First-principles data

Ag8Cu8Hg8CrGe7S32 in I-4, #82 | r2SCAN (remark: with spin-orbit coupling) | energy above competing phases 26 meV/atom
BeSiSb2 in I-42d, #122 | r²SCAN+rVV10 (remark: with spin-orbit coupling) | energy above competing phases 41 meV/atom